First-principles data

| crystal | space group | functional | modulus of elasticity in shear [GPa] | Young's modulus of elasticity [GPa] |
|---|---|---|---|---|
| ZnIn2SnAs4 | I-42m | DFT-r2SCAN | 32 | 81 |
| orthorhombic As1 Hf1 Mn1 | Pnma | DFT-r2SCAN | 76 | 192 |
| tetragonal Hf3 Te2 | I4/mmm | r2SCAN+rVV10 | 38 | 94 |
| orthorhombic As3 Ga3 In2 S3 | Pmm2 | r2SCAN+rVV10 | 23 | 58 |
| Y8C3N | R-3m | DFT-r2SCAN | 33 | 84 |
| hexagonal B1 Ba1 F1 O3 Zn1 | P-6 | DFT-r2SCAN | 32 | 86 |
| rhombohedral Cl6 Mg1 Rb4 | R-3c | r2SCAN+rVV10 | 12 | 30 |
| rhombohedral B2 O6 Pt1 Sr1 | R-3 | DFT-r2SCAN | 49 | 130 |
| monoclinic Al1 N3 Si1 Sr1 | P2_1 | DFT-r2SCAN | 102 | 255 |
| RhGe | Pnma | DFT-r2SCAN | 66 | 175 |
| Si2BAs | I-42d | r2SCAN+rVV10 | 96 | 225 |
| monoclinic Ag2 Cd1 S2 Se2 Si1 | C2 | r2SCAN+rVV10 | 15 | 40 |
| Ni3S2 | R32 | DFT-r2SCAN | 62 | 162 |
| Mg2GaPN4 | Pc | r2SCAN+rVV10 | 97 | 245 |
| trigonal Ir2 O6 Sr1 | P-31m | DFT-r2SCAN | 41 | 109 |
| RbLa2Mn2O7 | I4/mmm | r2SCAN+U | 72 | 186 |
| triclinic Mn1 O4 Ta1 | P-1 | r2SCAN+U | 81 | 211 |
| trigonal Bi2 Li1 Rh1 | P-3m1 | DFT-r2SCAN | 18 | 47 |
| monoclinic Cu2SiS3 | - | DFT-r2SCAN | 39 | 103 |
| monoclinic Cu2 Ge1 Mg1 S3 Se1 | Cm | DFT-r2SCAN | 29 | 77 |
| LiZnAsO4 | Imma | DFT-r2SCAN | 62 | 158 |
| monoclinic Mn2 Rb1 Te4 | P2/m | DFT-r2SCAN | 9 | 23 |
| tetragonal Cu1 Hf1 Pd1 | I4mm | DFT-r2SCAN | 63 | 168 |
| monoclinic Se3 Ta2 | P2_1/m | r2SCAN+rVV10 | 52 | 130 |
| zinc-blende gallium bismide | - | r2SCAN+rVV10 | 24 | 61 |
| Mg4Ag3 | I4/mmm | DFT-r2SCAN | 31 | 80 |
| monoclinic Mn1 Pd1 Sb6 | C2/m | DFT-r2SCAN | 33 | 82 |
| SrPd2Zn2 | I4/mmm | DFT-r2SCAN | 30 | 80 |
| Hf2AlC MAX phase | P63/mmc | DFT (LDA) | 113 | 272 |
| monoclinic In2 Te8 Zn5 | C2 | r2SCAN+rVV10 | 21 | 54 |
| Mn2GaGe | P21 | DFT-r2SCAN | 41 | 105 |
| hexagonal B1 Cu1 Ni3 Tb1 | P6/mmm | DFT-r2SCAN | 74 | 193 |